First-principles data

Within DFT-r2SCAN, an O vacancy with 2 Al in place of 2 Hf beside it near the interface of amorphous HfO2 on amorphous InGaZnO4 (0.0 Å into the amorphous HfO2 from interface 1) (remark: one site in one model; includes a wider rearrangement of the stack; a lower structure may be missing; not checked against measurements) is found to have a passivation reaction energy (negative if exothermic) exchanging atoms with fcc Al and hcp Hf (Fermi level at mid-gap of amorphous InGaZnO4) of 6.49 eV.